HfZrO4 (space group P21/m), (010) surface, 3.6 Å film by PBEsol -> ionization energy 6.1 eV
(11-20) Ge$_2$SSe$_2$Sn surface (space group P3m1, No. 156), film 7.9 angstroms in thickness by r2SCAN+rVV10 -> ionization energy 4.9 eV
(110) ordered Ge$_{0.5}$Si$_{0.5}$O$_2$ surface (space group C222$_1$, No. 20), film 5.0 angstroms in thickness by HSE06@PBE -> ionization energy 9.8 eV
MgScGaO4 (space group R3m), (11-20) surface, 6.6 Å film by PBEsol -> ionization energy 5.9 eV
ordered WS$_{1.5}$Se$_{0.5}$ (space group Cm, No. 8), 2D slab, 2 monolayers by optB88-vdW (remark: doubtful) -> ionization energy 4.8 eV
(0001) ilmenite NiO$_3$Ti surface (space group R-3, No. 148), film 18.1 angstroms in thickness by r2SCAN (remark: not the ground state) -> ionization energy 7.5 eV
(010) orthorhombic CaH$_2$ surface, film 3.6 angstroms in thickness by PBEsol -> ionization energy 5.4 eV
(10-10) wurtzite BN surface, film 8.8 angstroms in thickness by optB88-vdW -> ionization energy 6.6 eV
In2BrCl, sheet by PBE (remark: doubtful) -> ionization energy 4.8 eV
Ga4AlAs5 (space group Cm), (010) surface, 6.0 Å film by r2SCAN -> ionization energy 5.3 eV
Cd2ZnTe3 (space group P3m1), (11-20) surface, 6.9 Å film by HSE06@PBE -> ionization energy 5.8 eV
(001) rock-salt SnTe surface (space group Fm-3m, No. 225), film 12.8 angstroms in thickness by SCAN -> ionization energy 4.1 eV
(010) Al$_3$As$_3$GaIn$_2$P$_3$ surface (space group Cm, No. 8), film 12.1 angstroms in thickness by WC -> ionization energy 5.1 eV
2H-Te$_2$W, 2D slab, 2 monolayers by HSEsol -> ionization energy 5.1 eV
InBiSb4Se6Te3, sheet by HSE06 (remark: doubtful) -> ionization energy 5.7 eV
GeTe (space group Ibam, No. 72), 2D slab, 1L by rev-vdW-DF2 -> ionization energy 4.9 eV
CaCl$_2$, slab cut parallel to the (001) plane, with a thickness of about 10 Å by LDA -> ionization energy 7.0 eV
BiSbTe$_3$ (space group C2/m, No. 12), 2D slab, 1L by LDA -> ionization energy 5.4 eV
HfS$_3$ (space group P2$_1$/m, No. 11), 2D slab, 2 monolayers by vdW-DF2 -> ionization energy 6.2 eV
GaN, slab cut parallel to the (10-10) plane, thickness ≈ 8 Å, In substituted for the outermost Ga by HSE06@PBE -> ionization energy 5.6 eV
(100) MgO$_3$Zn$_2$ surface (space group C2, No. 5), film 4.8 angstroms in thickness by PBEsol -> ionization energy 5.5 eV
β-Si3N4 (space group P63/m), (0001) surface, 4.4 Å film by LDA -> ionization energy 6.1 eV
ordered Hf$_{0.75}$Ti$_{0.25}$S$_2$ (space group P-3m1, No. 164), 2D slab, 2 monolayers by PBE -> ionization energy 6.3 eV
PtS$_4$Sn (space group P2/m, No. 10), 2D slab, 1L by LDA -> ionization energy 6.2 eV
(100) As$_2$Ga$_3$Sb surface (space group Imm2, No. 44), film 8.3 angstroms in thickness by PBE -> ionization energy 4.7 eV
SnGeBr2I2 (space group P2/m), sheet, 2 layers by rVV10 -> ionization energy 6.0 eV
diamond cubic Si (space group Fd-3m), (111) surface, 9.5 Å film, hydrogen-capped by PBEsol -> ionization energy 4.8 eV
ScGaN2 (space group Pmn21), (100) surface, 10.0 Å film by AM05 -> ionization energy 4.3 eV
(11-20) ordered CaZnS$_{1.5}$Se$_{0.5}$ surface (space group P3m1, No. 156), film 8.3 angstroms in thickness by r2SCAN -> ionization energy 5.4 eV
(110) ClCs surface (space group Pm-3m, No. 221), film 8.4 angstroms in thickness by HSE06@PBE -> ionization energy 6.4 eV [experiment: ClCs (Pm-3m): ionisation energy 7.71 eV (photoelectric threshold)]
SSe$_5$Ti$_3$, 2D slab by HSEsol -> ionization energy 6.9 eV
ordered W$_{0.5}$Mo$_{0.5}$O$_3$ (space group Pm, No. 6), 2D slab, 2 monolayers by PBE0@PBE (remark: doubtful) -> ionization energy 10.3 eV